Calculated properties

At the DFT (r2SCAN) level, crystalline V on amorphous ZrO2 with 4.5 O/nm² between them (remark: a learned potential made the glass; this method failed its lab check) shows a Φm,eff of 3.748 eV.
According to DFT (r2SCAN), WSi on an a-HfO2 substrate (remark: a learned potential made the glass; this method failed a lab check: effective work function on HfO₂) has a Φm,eff of 4.002 eV.
At the DFT (r2SCAN) level, crystalline Ti3ZrN4 on an a-HfO2 substrate, with 2 interfacial O atoms per nm² (remark: a learned potential made the glass; this method failed its lab check) shows a Φm,eff of 4.182 eV.
At the DFT (r2SCAN) level, crystalline Zr3HfN4 on amorphous HfO2 (remark: a learned potential made the glass; this method failed its lab check) shows a Φm,eff of 3.479 eV.
At the DFT (r2SCAN) level, crystalline Ru on an a-ZrO2 substrate, with 2 interfacial O atoms per nm² (remark: a learned potential made the glass; this method failed its lab check) shows a Φm,eff of 4.715 eV.
According to DFT (r2SCAN), crystalline Ti3MoN4 on an a-HfO2 substrate, with 4.5 interfacial O atoms per nm² (remark: a learned potential made the glass; this method failed its lab check) has a Φm,eff of 5.110 eV.
At the DFT (r2SCAN) level, AlSb on an a-ZrO2 substrate (remark: a learned potential made the glass; this method failed a lab check: effective work function on HfO₂) shows a Φm,eff of 3.704 eV.
According to DFT (r2SCAN), Y3Nb on an a-ZrO2 substrate (remark: a learned potential made the glass; this method failed a lab check: effective work function on HfO₂) has a Φm,eff of 3.532 eV.
According to DFT (r2SCAN), crystalline Ta3WN4 on an a-Al2O3 substrate (remark: a learned potential made the glass; this method failed its lab check) has a Φm,eff of 4.620 eV.
According to DFT (r2SCAN), crystalline TaN on an a-HfSiO4 substrate, with 2 interfacial O atoms per nm² (remark: a learned potential made the glass; this method failed its lab check) has a Φm,eff of 5.437 eV.
At the DFT (r2SCAN) level, crystalline Ta3V on an a-HfSiO4 substrate (remark: a learned potential made the glass; this method failed its lab check) shows a Φm,eff of 4.287 eV.
At the DFT (r2SCAN) level, crystalline Mo3VN4 on an a-Al2O3 substrate (remark: a learned potential made the glass; this method failed its lab check) shows a Φm,eff of 3.636 eV.